Computed values

| Compound | System | Method | Remark | Result |
|---|---|---|---|---|
| unsupported r-HfO2(111) film (R3, 3 cation layers) | surfaces labeled by the direction of P in the as-cut film, nothing adsorbed, axes of the 5.1 × 5.1 × 5.1 Å cell | r²SCAN+rVV10 | this method missed its lab check; the film left that phase as it relaxed, and what it became depends on the search | cation interlayer relaxation Δd_1,2 vs. bulk (counted from the P+ surface) -4.0 %; cation interlayer relaxation Δd_2,3 vs. bulk (counted from the P+ surface) -4.0 % |
| a free-standing (111) film of 3 cation layers cut from polar orthorhombic (Pca21) ZrO2 | polar axis c, with 1 × (OH⁻ added on the positive face and H⁺ added on the negative face) per 46 Å² cell | r²SCAN+rVV10 | not checked against measurements | cation interlayer relaxation Δd_1,2 vs. bulk (counted from the P+ surface) 0.5 %; cation interlayer relaxation Δd_2,3 vs. bulk (counted from the P+ surface) -0.6 % |
| slab model of the monoclinic Hf0.5Zr0.5O2 (-111) surface (P21/c, free-standing, 10 cation layers) | alternately stacked hafnium and zirconium planes, uncoated | r²SCAN+rVV10 | this method missed its lab check | relative change in interlayer spacing from the bulk value for cation layers 1 and 2 (layer 1 at the face with the higher vacuum level) 0.4 %; relative change in interlayer spacing from the bulk value for cation layers 2 and 3 (layer 1 at the face with the higher vacuum level) 0.1 %; relative change in interlayer spacing from the bulk value for cation layers 3 and 4 (layer 1 at the face with the higher vacuum level) 0.1 %; relative change in interlayer spacing from the bulk value for cation layers 4 and 5 (layer 1 at the face with the higher vacuum level) 0.0 %; relative change in interlayer spacing from the bulk value for cation layers 5 and 6 (layer 1 at the face with the higher vacuum level) 0.0 %; relative change in interlayer spacing from the bulk value for cation layers 6 and 7 (layer 1 at the face with the higher vacuum level) 0.0 % |